PdY₂La (Pnma) by DFT (r2SCAN) -> elastic stiffness constant C11 82.8 GPa, elastic stiffness constant C12 28.8 GPa, elastic stiffness constant C13 37.1 GPa, elastic stiffness constant C22 68.3 GPa, elastic stiffness constant C23 34.9 GPa, elastic stiffness constant C33 78.7 GPa
Bi₂GaAu₇ (P-4m2) by DFT (r2SCAN) -> resistivity–mean free path product along the worst axis 30.9 ×10⁻¹⁶ Ω m²
SnCs₄Ge₃Cl₁₂ (Im-3m) by r2SCAN+rVV10 -> asymmetry parameter η of the Ge EFG tensor 0.00, modulus of the germanium nuclear quadrupole coupling e²Qq/h 10.5 MHz, highest-frequency Ge NQR line 1.75 MHz
Ba8NiAu2 (C2/m) by DFT (r2SCAN) -> volume per atom 48.2 Å^3/atom